Computed values

Crystal	Symmetry	Case	Method	Remark	Result
CoNi6Ge4	P3m1	-	LDA	-	electronic DOS in a window of about ±0.4 eV centered on the Fermi energy 0.565 states/eV per atom
In3Al2P4Sb	Cm	neutral In vacancy (site 3 of 3), 30-atom cell	WC	doubtful	net spin magnetisation per cell 0.999 μB